Zr4CrC2N3 [I4mm, no. 107] was studied in PBEsol+DMFT (remark: not the ground state), where its largest long-lived d-shell local moment in the paramagnetic state equals 2.192 μB and its maximum short-time (τ = 0) d-shell moment equals 2.705 μB. SnTaVS6 [P-31c] was studied in PBEsol+DMFT, where its largest long-lived d-shell local moment in the paramagnetic state equals 1.347 μB and its maximum short-time (τ = 0) d-shell moment equals 2.108 μB. Within PBEsol+DMFT, manganous fluoride [P4/nbm, no. 125] is found to have a largest long-lived d-shell local moment in the paramagnetic state of 4.931 μB and a maximum short-time (τ = 0) d-shell moment of 4.937 μB. dicobalt phosphide [I4/mmm, no. 139] was studied in PBEsol+DMFT, where its largest long-lived d-shell local moment in the paramagnetic state equals 0.086 μB, its maximum short-time (τ = 0) d-shell moment equals 1.356 μB and its QP mass enhancement equals 1.381.